{"compound": "spinel Mg2VO4", "method": "BEEF-vdW", "magnetic moment [μ_B/atom]": 0.1}
{"compound": "Hf5Fe2Au", "space_group": "I4/mcm, tetragonal", "method": "r2SCAN", "D(E) averaged from about 0.4 eV below to about 0.4 eV above E_F [states/eV per atom]": 0.789}
{"compound": "ordered Sn0.6Si0.3Ge0.1", "space_group": "Imm2, orthorhombic", "method": "PET-OMAD-S (machine-learned potential)", "bulk modulus [GPa]": 52}
{"compound": "Pb7SeTe6", "space_group": "I4/mmm, tetragonal", "system": "neutral V_Pb center (site 2 of 4), 28-atom supercell, elemental reference states", "method": "PBEsol", "E_form [eV]": 1.8}